| Compound | Symmetry | System | Functional | Remark | Result |
|---|---|---|---|---|---|
| cubic nickel monoaluminide | Pm-3m | Si solute, element-rich limits at μ_i = μ_i(pure element) or where a vacancy formation energy reaches zero, other compounds neglected | r²SCAN | this method missed its lab check; this route is in doubt | Ni-rich equilibrium activation enthalpy of diffusion via V_Ni, with its most stable site as the zero of energy 6.12 eV; Ni-rich equilibrium activation enthalpy of diffusion via V_Al, with its most stable site as the zero of energy 2.88 eV; Al-rich equilibrium activation enthalpy of diffusion via V_Ni, with its most stable site as the zero of energy 2.95 eV; Al-rich equilibrium activation enthalpy of diffusion via V_Al, with its most stable site as the zero of energy 3.93 eV |
| orthorhombic nickel monosilicide | Pnma | Co solute, element-rich limits at μ_i = μ_i(pure element) or where a vacancy formation energy reaches zero, other compounds neglected | r²SCAN | this method missed its lab check | Ni-rich equilibrium activation enthalpy of diffusion via V_Ni, with its most stable site as the zero of energy 4.71 eV; Si-rich equilibrium activation enthalpy of diffusion via V_Ni, with its most stable site as the zero of energy 3.77 eV |